DFT results

formula  method  remark  distance to the nearest Pd atom (at the step's foot) [Å]  Bader charge (at the step's foot) [e]  magnitude of its Hirshfeld spin moment (at the step's foot) [μB]
Mg/Pd(111) (single adatom, B step, triangular microfacet)  GGA-PBEsol  the program warned about an electronic state  2.56  1.40  0.00